Simulation summary

compound & symmetry & case & method & remark & result \\
\hline
ScIn2SiS2 & C2/c & at 1 GPa & BEEF-vdW & - & DOS near E_F (about ±0.4 eV) 0.228 states/eV per atom \\
orthorhombic cadmium silicon arsenide & Pmn2_1 & - & MS-B86bl & - & DOS near E_F (about ±0.4 eV) 0.111 states/eV per atom \\
ZrPtGe & Pnma & - & DFT-PBEsol & - & DOS near E_F (about ±0.4 eV) 0.286 states/eV per atom; Voigt–Reuss–Hill shear modulus 91.80 GPa; Young's modulus (Voigt–Reuss–Hill average) 236.7 GPa; ν_VRH 0.289; isotropic aggregate V_P 5.116 km/s; transverse sound velocity v_t of the polycrystalline aggregate 2.785 km/s \\
Fe6Pt5Ni & Immm & +2% biaxial strain in the (100) plane & DFT-PBEsol & - & DOS near E_F (about ±0.4 eV) 0.780 states/eV per atom; spin polarization near E_F -30.04 %; largest single-site spin moment (m_max) 2.877 μ_B; E_strained − E_unstrained 7.737 meV per atom; mean biaxial stress (tension positive) 4.599 GPa \\
FeCu2 & Fmmm & +1.5% biaxial strain in the (001) plane, other dimensions held & GAM & not the ground state & DOS near E_F (about ±0.4 eV) 1.208 states/eV per atom; largest single-site spin moment (m_max) 2.813 μ_B \\
Ta2Ir5RuC4 & I4/mmm & - & TM & - & DOS near E_F (about ±0.4 eV) 0.407 states/eV per atom \\
orthorhombic Sn3Si3C4Ge2 & Pmm2 & - & DFT-HSE06 & - & DOS near E_F (about ±0.4 eV) 0.105 states/eV per atom \\
orthorhombic BaNi2Zn3 & Cmcm & +3.38% shear strain between [001] and [010] & DFT-PBEsol & - & DOS near E_F (about ±0.4 eV) 0.576 states/eV per atom; E_strained − E_unstrained 2.865 meV per atom; σ_shear 1.585 GPa \\